Simulation summary

Compound, Space group, Method, Result
InRh₂Y₅, "I4/mcm, No. 140", r²SCAN, number of electrons in occupied 5p states per In atom 2.7; barycentre of the filled part of the In 5p band referenced to the Fermi energy -1.63 eV
UAuCsS₃, "Cmcm, No. 63", r²SCAN+rVV10, number of electrons in occupied 5p states per Cs atom 6.0; DOS-weighted average of E − E_VBM over occupied Cs 5p states -8.78 eV; number of electrons in occupied 5d states per Au atom 9.5; DOS-weighted average of E − E_VBM over occupied Au 5d states -4.34 eV; number of electrons in occupied 6d states per U atom 2.4; number of electrons in occupied 5f states per U atom 2.9
Ag₄Ca₅Ge, "P4/mmm, No. 123", r²SCAN, number of electrons in occupied 4d states per Ag atom 9.9; barycentre of the filled part of the Ag 4d band referenced to the Fermi energy -5.04 eV; number of electrons in occupied 4s states per Ge atom 1.8; barycentre of the filled part of the Ge 4s band referenced to the Fermi energy -8.07 eV; number of electrons in occupied 4p states per Ge atom 3.7; barycentre of the filled part of the Ge 4p band referenced to the Fermi energy -1.80 eV
Cu4GaTe5, R3m, r²SCAN+rVV10, number of electrons in occupied 3d states per Cu atom 9.7; barycentre of the filled part of the Cu 3d band referenced to the Fermi energy -2.70 eV; number of electrons in occupied 4s states per Ga atom 1.2; barycentre of the filled part of the Ga 4s band referenced to the Fermi energy -7.42 eV; number of electrons in occupied 4p states per Ga atom 1.9; number of electrons in occupied 5s states per Te atom 1.8
Bi₂In₃Ca, "C2/c, No. 15", r²SCAN+rVV10, number of electrons in occupied 5s states per In atom 1.4; barycentre of the filled part of the In 5s band referenced to the Fermi energy -4.89 eV; number of electrons in occupied 5p states per In atom 1.8; number of electrons in occupied 6s states per Bi atom 1.7; barycentre of the filled part of the Bi 6s band referenced to the Fermi energy -10.84 eV; number of electrons in occupied 6p states per Bi atom 3.4
FrLaSe₂O₆, "C2/c, No. 15", r²SCAN, number of electrons in occupied 5d states per La atom 1.1; DOS-weighted average of E − E_VBM over occupied La 5d states -3.07 eV; number of electrons in occupied 4f states per La atom 0.2; DOS-weighted average of E − E_VBM over occupied La 4f states -1.92 eV; number of electrons in occupied 4p states per Se atom 2.1; DOS-weighted average of E − E_VBM over occupied Se 4p states -4.62 eV
C4H18Cl6Hg3N2O2S2, P-1, r²SCAN+rVV10, number of electrons in occupied 2p states per C atom 2.9; DOS-weighted average of E − E_VBM over occupied C 2p states -5.04 eV; number of electrons in occupied 2p states per O atom 5.0; DOS-weighted average of E − E_VBM over occupied O 2p states -3.91 eV; number of electrons in occupied 3p states per S atom 4.3; DOS-weighted average of E − E_VBM over occupied S 3p states -2.66 eV
ZnBa₂SbO₆, "R3̄m, No. 166", r²SCAN, number of electrons in occupied 5p states per Ba atom 5.9; DOS-weighted average of E − E_VBM over occupied Ba 5p states -10.52 eV; number of electrons in occupied 3d states per Zn atom 9.8; DOS-weighted average of E − E_VBM over occupied Zn 3d states -4.95 eV; number of electrons in occupied 5s states per Sb atom 0.7; DOS-weighted average of E − E_VBM over occupied Sb 5s states -7.43 eV
Au₈La₃Ge₃, "C2/m, No. 12", r²SCAN, number of electrons in occupied 4s states per Ge atom 1.6; barycentre of the filled part of the Ge 4s band referenced to the Fermi energy -8.65 eV; number of electrons in occupied 4p states per Ge atom 3.0; barycentre of the filled part of the Ge 4p band referenced to the Fermi energy -3.31 eV
PdTa₂Se₂S₄, "C2/m, No. 12", r²SCAN+rVV10, number of electrons in occupied 4d states per Pd atom 8.9; barycentre of the filled part of the Pd 4d band referenced to the Fermi energy -3.50 eV; number of electrons in occupied 5d states per Ta atom 3.7; number of electrons in occupied 4p states per Se atom 4.3; barycentre of the filled part of the Se 4p band referenced to the Fermi energy -3.38 eV; number of electrons in occupied 3p states per S atom 4.4
C4H8F4MoN2O4Zn, P3121, r²SCAN+rVV10, number of electrons in occupied 2p states per N atom 3.6; DOS-weighted average of E − E_VBM over occupied N 2p states -4.47 eV; number of electrons in occupied 1s states per H atom 0.5; DOS-weighted average of E − E_VBM over occupied H 1s states -6.32 eV; number of electrons in occupied 3d states per Zn atom 10; DOS-weighted average of E − E_VBM over occupied Zn 3d states -3.77 eV
La₂SiN₃, "Cmce, No. 64", r²SCAN, number of electrons in occupied 2p states per N atom 4.2; barycentre of the filled part of the N 2p band referenced to the Fermi energy -4.55 eV
Ta5P4, I4/m, r²SCAN, number of electrons in occupied 5d states per Ta atom 4.1; barycentre of the filled part of the Ta 5d band referenced to the Fermi energy -2.79 eV; number of electrons in occupied 3p states per P atom 3.6; barycentre of the filled part of the P 3p band referenced to the Fermi energy -3.85 eV
CaTh(PO4)2, P-1, r²SCAN, number of electrons in occupied 6d states per Th atom 1.3; DOS-weighted average of E − E_VBM over occupied Th 6d states -3.74 eV; number of electrons in occupied 5f states per Th atom 0.5; DOS-weighted average of E − E_VBM over occupied Th 5f states -2.39 eV; number of electrons in occupied 3p states per P atom 1.0; DOS-weighted average of E − E_VBM over occupied P 3p states -4.90 eV
SnPd₂LaP, "P4/nmm, No. 129", r²SCAN, number of electrons in occupied 5s states per Sn atom 1.4; barycentre of the filled part of the Sn 5s band referenced to the Fermi energy -7.74 eV; number of electrons in occupied 5p states per Sn atom 2.7; barycentre of the filled part of the Sn 5p band referenced to the Fermi energy -3.45 eV; number of electrons in occupied 3p states per P atom 3.7; barycentre of the filled part of the P 3p band referenced to the Fermi energy -3.73 eV
Ba2AuTe3, Cmcm, r²SCAN+rVV10, number of electrons in occupied 5p states per Ba atom 6.0; barycentre of the filled part of the Ba 5p band referenced to the Fermi energy -13.09 eV; number of electrons in occupied 5d states per Au atom 9.7; barycentre of the filled part of the Au 5d band referenced to the Fermi energy -4.04 eV; number of electrons in occupied 5s states per Te atom 1.9; barycentre of the filled part of the Te 5s band referenced to the Fermi energy -10.39 eV
Rh₃Co₃CaAs₄, "P6̄m2, No. 187", r²SCAN, number of electrons in occupied 4p states per As atom 3.7; barycentre of the filled part of the As 4p band referenced to the Fermi energy -4.75 eV
RuTaGe, "Ima2, No. 46", r²SCAN, number of electrons in occupied 5d states per Ta atom 4.0; barycentre of the filled part of the Ta 5d band referenced to the Fermi energy -3.25 eV; number of electrons in occupied 4d states per Ru atom 7.4; barycentre of the filled part of the Ru 4d band referenced to the Fermi energy -3.13 eV; number of electrons in occupied 4s states per Ge atom 1.3; barycentre of the filled part of the Ge 4s band referenced to the Fermi energy -10.38 eV
HoZnIn, P63/mmc, r²SCAN, number of electrons in occupied 5p states per In atom 2.9; barycentre of the filled part of the In 5p band referenced to the Fermi energy -2.23 eV
V₃SnS₆, "P6₃22, No. 182", r²SCAN, number of electrons in occupied 5s states per Sn atom 1.8; barycentre of the filled part of the Sn 5s band referenced to the Fermi energy -5.96 eV; number of electrons in occupied 5p states per Sn atom 1.6; number of electrons in occupied 3d states per V atom 3.9; barycentre of the filled part of the V 3d band referenced to the Fermi energy -2.38 eV; number of electrons in occupied 3p states per S atom 4.5
Np₂LiK₃Te₆, "C2/m, No. 12", r²SCAN+rVV10, number of electrons in occupied 3p states per K atom 6.0; DOS-weighted average of E − E_VBM over occupied K 3p states -13.44 eV; number of electrons in occupied 6d states per Np atom 2.3; number of electrons in occupied 5f states per Np atom 4.0; DOS-weighted average of E − E_VBM over occupied Np 5f states -0.78 eV; number of electrons in occupied 5s states per Te atom 1.7
LiBa2Cu3O6, Fmmm, r²SCAN, number of electrons in occupied 5p states per Ba atom 5.9; DOS-weighted average of E − E_VBM over occupied Ba 5p states -11.73 eV; number of electrons in occupied 3d states per Cu atom 9.2; DOS-weighted average of E − E_VBM over occupied Cu 3d states -3.38 eV; number of electrons in occupied 2p states per O atom 5.2; DOS-weighted average of E − E_VBM over occupied O 2p states -3.16 eV
Al₄AuY₅, "P4/mmm, No. 123", r²SCAN, number of electrons in occupied 4d states per Y atom 2.2; barycentre of the filled part of the Y 4d band referenced to the Fermi energy -2.30 eV; number of electrons in occupied 5d states per Au atom 9.6; barycentre of the filled part of the Au 5d band referenced to the Fermi energy -5.12 eV; number of electrons in occupied 3p states per Al atom 2.2; barycentre of the filled part of the Al 3p band referenced to the Fermi energy -2.28 eV
AlIrNiTi, "F4̄3m, No. 216", r²SCAN, number of electrons in occupied 3p states per Al atom 2.6; DOS-weighted average of E − E_VBM over occupied Al 3p states -4.00 eV
Ga₃PdRu₂Sc₃, "P6̄2m, No. 189", r²SCAN, number of electrons in occupied 4s states per Ga atom 1.2; barycentre of the filled part of the Ga 4s band referenced to the Fermi energy -6.70 eV; number of electrons in occupied 4p states per Ga atom 2.2; barycentre of the filled part of the Ga 4p band referenced to the Fermi energy -2.88 eV
Ba₁₀N₅Cl₄F, "R3̄m, No. 166", r²SCAN+rVV10, number of electrons in occupied 5p states per Ba atom 5.9; DOS-weighted average of E − E_VBM over occupied Ba 5p states -12.57 eV; number of electrons in occupied 2p states per N atom 4.8; DOS-weighted average of E − E_VBM over occupied N 2p states -0.47 eV; number of electrons in occupied 3p states per Cl atom 5.7; DOS-weighted average of E − E_VBM over occupied Cl 3p states -4.71 eV
SnCa₂O₄, "Pbam, No. 55", r²SCAN, number of electrons in occupied 5s states per Sn atom 0.7; DOS-weighted average of E − E_VBM over occupied Sn 5s states -5.39 eV; number of electrons in occupied 5p states per Sn atom 0.9; DOS-weighted average of E − E_VBM over occupied Sn 5p states -2.94 eV; number of electrons in occupied 2p states per O atom 5.2; DOS-weighted average of E − E_VBM over occupied O 2p states -1.32 eV
AlBa₂SbSe₅, "Cmc2₁, No. 36", r²SCAN+rVV10, number of electrons in occupied 4p states per Se atom 4.9; DOS-weighted average of E − E_VBM over occupied Se 4p states -2.09 eV
Ho2Cu2O5, Pna21, r²SCAN+U, number of electrons in occupied 5d states per Ho atom 1.2; DOS-weighted average of E − E_VBM over occupied Ho 5d states -3.19 eV; number of electrons in occupied 3d states per Cu atom 9.2; DOS-weighted average of E − E_VBM over occupied Cu 3d states -3.47 eV; number of electrons in occupied 2p states per O atom 5.0; DOS-weighted average of E − E_VBM over occupied O 2p states -2.55 eV
CoCl₂O₈, "R3̄, No. 148", r²SCAN+rVV10, number of electrons in occupied 3d states per Co atom 7.2; DOS-weighted average of E − E_VBM over occupied Co 3d states -1.89 eV; number of electrons in occupied 3p states per Cl atom 1.4; DOS-weighted average of E − E_VBM over occupied Cl 3p states -8.92 eV; number of electrons in occupied 2p states per O atom 4.6; DOS-weighted average of E − E_VBM over occupied O 2p states -4.33 eV
Chevrel-phase Mo₃Se₄, -, r²SCAN, number of electrons in occupied 4d states per Mo atom 5.2; barycentre of the filled part of the Mo 4d band referenced to the Fermi energy -2.52 eV; number of electrons in occupied 4p states per Se atom 4.3; barycentre of the filled part of the Se 4p band referenced to the Fermi energy -3.18 eV
In₈Ag₃Sr₃, "Immm, No. 71", r²SCAN, number of electrons in occupied 4d states per Ag atom 9.8; barycentre of the filled part of the Ag 4d band referenced to the Fermi energy -4.98 eV; number of electrons in occupied 5s states per In atom 1.2; barycentre of the filled part of the In 5s band referenced to the Fermi energy -5.69 eV; number of electrons in occupied 5p states per In atom 2.4; barycentre of the filled part of the In 5p band referenced to the Fermi energy -2.56 eV